compound	space group	system	method	remark	result
BaIr$_{2}$Sn$_{2}$	P4/nmm, #129	-	HSE06	doubtful: it includes the strain energy of another functional's geometry	ΔH$_{f}$ -0.49 eV/atom
In4GaPAs4	Cm	-	PBEsol+D3	doubtful: it includes the strain energy of another functional's geometry	ΔH$_{f}$ -0.22 eV/atom
Y$_{2}$GaTe	R$\bar{3}$m, #166	-	PBEsol	-	V/N 26.4 Å³ per atom
Ti$_{5}$C$_{4}$N	Immm, #71	-	r²SCAN	-	average DOS within approximately ±0.4 eV of the Fermi level 0.188 states/eV per atom
LiNbO$_{2}$	P6$_{3}$/mmc, #194	As$_{\mathrm{Li}}$ center, 1 of 8 replaced	r²SCAN	-	total spin moment m$_{s}$ of the cell 2 Bohr magnetons; highest spin magnetic moment among all atomic sites 0.790 Bohr magnetons
TaMn2S6	C2/m	neutral S vacancy (next to 3 Mn), 27-atom cell, from the pure elements	HSE06	doubtful: it includes the strain energy of another functional's geometry	E$_{form}$ -0.36 eV
Sc$_{6}$SeS$_{5}$	C2/m, #12	-	r²SCAN	-	minimum interatomic distance 2.522 Å
LaPt$_{2}$Au$_{2}$	Immm, #71	-	HSE06	-	V/N 20.5 Å³ per atom